According to DFT-r2SCAN, a ScSbO4(100) slab in Cmmm has an ionisation energy of 7.73 eV. At the r²SCAN+rVV10 level, a calcite-type GaBO3(10-14) slab shows an ionisation energy of 7.79 eV. At the r²SCAN+rVV10 level, the (0001) surface of InNbBr6 in P312 shows an ionisation energy of 5.48 eV. At the DFT-r2SCAN level, a Be2AlPSe2(100) slab in Cmc2_1 shows an ionisation energy of 6.03 eV. At the DFT-r2SCAN level, the (0001) surface of HfSnO3 in R-3 shows an ionisation energy of 5.35 eV. At the DFT-r2SCAN level, an InAl2F7(100) slab in Pmc2_1 shows an ionisation energy of 6.22 eV. According to DFT-r2SCAN, a Ba2PbTiO6(010) slab in Pmc2_1 has an ionisation energy of 6.32 eV. According to DFT-r2SCAN, an Y7ScO12(0001) slab in R-3 has an ionisation energy of 4.93 eV. According to DFT-r2SCAN, a LiTl2CoF6(111) slab in Fm-3m has an ionisation energy of 5.94 eV. At the DFT-r2SCAN level, the (10-2) surface of Gd2W2O9 in P21/c shows an ionisation energy of 8.72 eV. At the DFT-r2SCAN level, a SnGeO3(0001) slab in R-3 shows an ionisation energy of 5.50 eV. According to DFT-r2SCAN, an AgCu2PSe4(001) slab in I-42m has an ionisation energy of 5.04 eV. At the DFT-r2SCAN level, a Li2BaW2O8(102) slab in P2_1/c shows an ionisation energy of 6.95 eV. At the DFT-r2SCAN level, a Ga4SbSi3P3N12(110) slab in P-43n shows an ionisation energy of 5.91 eV. At the DFT-r2SCAN level, a Hg3Be4Te7(102) slab in C2 shows an ionisation energy of 5.38 eV. According to r²SCAN+U, the (310) surface of TiNb2V2O6 in Cmcm has an ionisation energy of 3.53 eV.